PBEsol gives tetragonal CdHgTe₂ (P4̄m2) (remark: doubtful) a mean coefficient of linear thermal expansion at T = 300 K of 5.554 ppm/°C.